{"compound": "Ti6ZnAl", "space_group": "P-6m2", "system": "(30-31) surface", "method": "r2SCAN meta-GGA", "surface energy per unit area [J/m²]": 2.0}
{"compound": "orthorhombic Ga3TcN4", "space_group": "#31", "system": "(010) surface plane", "method": "r2SCAN meta-GGA", "surface energy per unit area [J/m²]": 1.1}
{"compound": "orthorhombic ZrNiGe", "space_group": "#62", "system": "(101) surface plane, no spin", "method": "r2SCAN+rVV10", "surface energy per unit area [J/m²]": 2.1}
{"compound": "triclinic Ca13Pb2Ti15Tc2O48", "space_group": "#1", "system": "(11-1) surface plane", "method": "r2SCAN meta-GGA", "surface energy per unit area [J/m²]": 1.1}
{"compound": "NaSr4GaAs2Te3", "space_group": "P21/c", "system": "(001) surface", "method": "r2SCAN+rVV10", "surface energy per unit area [J/m²]": 0.5}
{"compound": "monoclinic Pt17Ge9", "space_group": "#8", "system": "(111) surface plane", "method": "r2SCAN meta-GGA", "remark": "perhaps lowered by a distortion", "surface energy per unit area [J/m²]": 1.2}
{"compound": "tetragonal PtBe12", "space_group": "#139", "system": "(211) surface plane", "method": "r2SCAN meta-GGA", "surface energy per unit area [J/m²]": 1.7}
{"compound": "rhombohedral BaGdO2", "space_group": "#166", "system": "(10-11) surface plane", "method": "r2SCAN meta-GGA", "surface energy per unit area [J/m²]": 0.6}
{"compound": "trigonal BaSrMg4N4", "space_group": "#164", "system": "(01-11) surface plane", "method": "r2SCAN meta-GGA", "surface energy per unit area [J/m²]": 0.8}
{"compound": "triclinic AgFe2F7", "space_group": "#2", "system": "(011) surface plane", "method": "r2SCAN meta-GGA", "remark": "may be polar", "surface energy per unit area [J/m²]": 0.5}
{"compound": "TiSb2", "space_group": "I4/mcm", "system": "(110) surface", "method": "r2SCAN+rVV10", "surface energy per unit area [J/m²]": 1.2}
{"compound": "tetragonal Ba5Pt2Ga2O5", "space_group": "#129", "system": "(112) surface plane", "method": "r2SCAN meta-GGA", "surface energy per unit area [J/m²]": 0.5}
{"compound": "trigonal Ti6Cu8O3", "space_group": "#147", "system": "(0001) surface plane", "method": "r2SCAN meta-GGA", "surface energy per unit area [J/m²]": 1.4}
{"compound": "α-PbO2-type SnO2", "space_group": "Pbcn", "system": "(110) surface", "method": "r2SCAN+rVV10", "surface energy per unit area [J/m²]": 1.7}
{"compound": "AlVO(PO4)", "space_group": "C2/c", "system": "(11-2) surface", "method": "r2SCAN meta-GGA", "surface energy per unit area [J/m²]": 1.3}
{"compound": "orthorhombic BiCdO2Br", "space_group": "#38", "system": "(015) surface plane", "method": "r2SCAN+D4", "surface energy per unit area [J/m²]": 0.5}
{"compound": "monoclinic Y11AgNb3IO28", "space_group": "#3", "system": "(10-2) surface plane", "method": "r2SCAN meta-GGA", "surface energy per unit area [J/m²]": 1.2}
{"compound": "cubic Ag3Ta4O12", "space_group": "#204", "system": "(211) surface plane", "method": "r2SCAN meta-GGA", "surface energy per unit area [J/m²]": 1.2}
{"compound": "half-Heusler TaIrSn", "system": "(331) surface plane", "method": "r2SCAN meta-GGA", "remark": "may be polar", "surface energy per unit area [J/m²]": 2.4}
{"compound": "HgAl2S4", "space_group": "I-4", "system": "(101) surface", "method": "r2SCAN meta-GGA", "remark": "may be polar", "surface energy per unit area [J/m²]": 0.5}
{"compound": "Hf2ReIr", "space_group": "P4/mmm", "system": "(111) surface", "method": "r2SCAN meta-GGA", "surface energy per unit area [J/m²]": 2.6}
{"compound": "rhombohedral ScZrCu2As3", "space_group": "#160", "system": "(01-15) surface plane", "method": "r2SCAN meta-GGA", "surface energy per unit area [J/m²]": 0.7}
{"compound": "chalcopyrite CuInSe2", "space_group": "I-42d", "system": "(110) surface", "method": "r2SCAN+rVV10", "surface energy per unit area [J/m²]": 0.5}
{"compound": "rhombohedral Sr3(BO3)2", "space_group": "#167", "system": "(01-12) surface plane", "method": "r2SCAN meta-GGA", "surface energy per unit area [J/m²]": 0.8}
{"compound": "Ti4Os5Ge", "space_group": "P21/m", "system": "(11-1) surface", "method": "r2SCAN meta-GGA", "surface energy per unit area [J/m²]": 3.1}
{"compound": "tetragonal Cd2TiTe4", "space_group": "#82", "system": "(001) surface plane", "method": "r2SCAN+rVV10", "surface energy per unit area [J/m²]": 0.3}
{"compound": "rhombohedral VWMnFe3Al2", "space_group": "#160", "system": "(01-18) surface plane, no spin", "method": "r2SCAN meta-GGA", "surface energy per unit area [J/m²]": 3.3}
{"compound": "monoclinic Ba4CeMn3(PO4)8", "space_group": "#12", "system": "(10-1) surface plane", "method": "r2SCAN meta-GGA", "surface energy per unit area [J/m²]": 0.7}
{"compound": "orthorhombic Cs2Cd3S4", "space_group": "#72", "system": "(001) surface plane", "method": "r2SCAN+rVV10", "remark": "may be polar", "surface energy per unit area [J/m²]": 1.0}
{"compound": "tetragonal Hf7ZrO16", "space_group": "#119", "system": "(101) surface plane", "method": "r2SCAN meta-GGA", "surface energy per unit area [J/m²]": 1.4}
{"compound": "Li2Ba2AgAsTe2", "space_group": "P-3m1", "system": "(01-12) surface", "method": "r2SCAN+rVV10", "surface energy per unit area [J/m²]": 0.6}
{"compound": "hexagonal K2Au", "space_group": "#194", "system": "(11-28) surface plane", "method": "r2SCAN+rVV10", "surface energy per unit area [J/m²]": 0.1}